Compound, Method, Hole barrier from ScAl3C3 into Al4C3 [eV], Electron barrier from Al4C3 into ScAl3C3 [eV]
"ScAl3C3(10-12) (P6_3/mmc)/Al4C3(0001) (R-3m) interface, fit 2", r2SCAN+rVV10 with HSE06 band edges, 0.758, -0.656